crystal  space group  system  method  remark  work function [eV]
Co2CuSn4 (0001) surface  No. 166  thickness t = 8.7 Å  DFT-PBEsol  -  4.18
Mg3AuAg2 (1 1 0) surface  No. 123  thickness t = 9.3 Å  DFT-PBEsol  -  4.04
CaPtPdGa2 (1 0 0) surface  No. 129  thickness t = 6.1 Å  HISS  -  3.67
V5Cr3 (1 1 0) surface  No. 123  thickness t = 6.1 Å  r²SCAN+rVV10  -  4.94
YSiTe3  -  neutral yttrium vacancy in a sheet, 40-site supercell  DFT (LDA)  doubtful  5.91
PtNiZn3 (0 1 0) surface  No. 15  thickness t = 13.6 Å  r²SCAN+rVV10  -  3.85
WCrB (1 0 0) surface  No. 62  thickness t = 8.8 Å  DFT (LDA)  -  5.13
Pt2Ni8Ga (1 1 0) surface  No. 12  thickness t = 10.4 Å  DFT-r2SCAN  -  4.77
PdTaF6  No. 12  free-standing 2D crystal, 2L  DFT-r2SCAN  -  6.08
Nb4B2SnS  P-6m2  (11-20) surface, 4.9 Å film  DFT-r2SCAN  -  4.07
ZrPd2In  P4/mmm  (110) surface, 9.6 Å film  DFT-HSE06  -  4.10
MgIrZn  -  (110)-oriented film, approximately 9 Å thick, with Cd on the outermost Mg sites  DFT-r2SCAN  -  4.60
IrGaGe2 (0 1 0) surface  No. 63  thickness t = 12.8 Å  DFT-PBEsol  -  4.62
Ca2LaRh (1 1 0) surface  No. 63  thickness t = 3.7 Å  DFT-r2SCAN  -  2.48
SrLaZn2Si2  P-3m1  (11-20) surface, 6.3 Å film  DFT-r2SCAN  -  3.62
Zr2Pt2Ga  C2/c  (010) surface, 5.6 Å film  r²SCAN+SOC  -  3.79